First-principles data

compound, theory, log10(J_gate in A/cm2)
"three-coordinated nitrogen with a neighboring niobium atom in a 2 nm HfO2 dielectric (1.17 nm SiO2 underlayer, +0.2 V dipole)", HSE06 trap levels in a multiphonon trap-assisted tunnelling and Tsu-Esaki device model, -2.72